CoSi2 in Fm-3m, cubic, cleavage along a (111) plane doped with Ge at Si sites, fluorite (C1) structure, 2.05 Ge atoms/nm², i.e. 1 per 4 primitive cells of the cleavage plane, no net charge in the cell, fracture between atomic planes separated by 1.53 Å, both surfaces terminated by Si by RPBE on rescaled r2SCAN geometries (remark: not checked against measurements) => change in the relaxed work of separation per Ge atom (its segregation energy from the crystal to the new surface, negative if it embrittles) -0.73 eV, relative change in the relaxed work of separation (from the pure crystal's) -8.8 %, relaxed work of separation (both faces together) 2.39 J/m²